We ran GGA-PBEsol on a (01-12) slab of HfNb3C4 (P-3m1) and found that its WF is 4.76 eV.